Computed values

## alpha-quartz silicon dioxide, gallium-for-silicon substitution neighboring a nitrogen-for-oxygen substitution, charge +1, spin 1/2, about C1 symmetry, nucleus: Si with 4 O at 1.58 to 1.73 Å, 2.83 Å from the atom with the most spin
HSE results
remark: the isotropic part lacks core polarization
isotropic ²⁹Si hyperfine parameter A_iso: 8.19 MHz
silicon-29 dipolar hyperfine coupling constant (A∥ − A_iso)/2: -0.52 MHz